Simulation summary

| Formula | Case | Functional | Remark | Passivation reaction energy (negative if exothermic) exchanging atoms with orthorhombic S8 and H2 molecules (Fermi level at mid-gap of Si0.75Ge0.25) [eV] | H2S-based passivation reaction energy with 1/2 H2 by-product (negative if exothermic), Fermi energy at mid-gap of Si0.75Ge0.25 [eV] |
|---|---|---|---|---|---|
| Si dangling bond (backed by two Si and one O) with added SH near the interface of SiO2 on Si0.75Ge0.25(001) strained to Si | Si0.75Ge0.25 side of interface 2, d = 0.8 Å | r2SCAN meta-GGA | one site in one model; the site was built around H, so may be tight; a lower structure may be missing; not checked against measurements | -0.13 | 0.15 |